Pb2LaS3 in P-3m1 / GGA-PBEsol / atomic volume: 26.2 Å³ per atom
RbNaHgF6 in P312 / PET-MAD-S 1.6 (machine-learned potential) / lowest zone-center optical phonon frequency (negative if imaginary): 48.19 cm-1
Hg3Mg3S5Te in P3m1, trigonal / GGA-PBEsol / atomic volume: 25.3 Å³ per atom
Ba6SrCa2Zn3 in Cmm2, orthorhombic, (001) plane strained biaxially by +3% / PET-MAD-S 1.6 (machine-learned potential) (remark: without LO-TO splitting) / highest phonon wavenumber at q = 0 (without LO–TO splitting): 135 cm-1
Sn2Cd3STe4 in R3m, rhombohedral / r²SCAN / hole effective mass mh* harmonically averaged over directions: 0.469 m_e
C2Si3 in Cm, monoclinic / r²SCAN / atomic volume: 11.9 Å³ per atom
NaMgAs in F-43m, cubic / HSE / calculated lowest direct band-gap energy E_dir: 1.715 eV
Sc4HfCu in P4/mmm, tetragonal, lattice parameters set to Sc4HfAg values / WC / average DOS within approximately ±0.2 eV of the Fermi level: 1.306 states/eV per atom
A-type Y2O3 in P-3m1 / DFT-LDA / calculated lowest direct band-gap energy E_dir: 4.399 eV [expt.: Y2O3 (Ia-3): band gap 5.6 eV (approximate value)]
MgHfO3 in R-3 / PET-OMat-S (machine-learned potential) / polycrystalline shear modulus in the Voigt-Reuss-Hill approximation: 74.09 GPa / Hill-averaged Young's modulus: 189.8 GPa / second-order elastic constant C11: 283.1 GPa / second-order elastic constant C12: 127.7 GPa / second-order elastic constant C13: 72.62 GPa / second-order elastic constant C33: 213.8 GPa
LaGe2TaO8 in I-4, tetragonal / GGA-PBEsol / electron effective mass: 1.06 m_e
Ca2BiI in R-3m / SCAN0 / calculated band gap Eg: 2.53 eV
CaRu2Zn2B in P4/mmm / HSE (remark: without LO-TO splitting) / highest phonon wavenumber at q = 0 (without LO–TO splitting): 492 cm-1
3R-TaS2 / HSE06+D3(BJ) / lowest zone-center optical phonon frequency (negative if imaginary): 248.5 cm-1
Cd2Si2P3As in C2, monoclinic / r²SCAN / bulk elastic modulus: 80 GPa
Y3SbAsSe in C2, monoclinic / OFR2 / average DOS within approximately ±0.4 eV of the Fermi level: 0.302 states/eV per atom / energy of mixing ΔE_mix (reference states: Y3Sb2Se and Y3As2Se, both in space group Immm): 16.18 meV atom⁻¹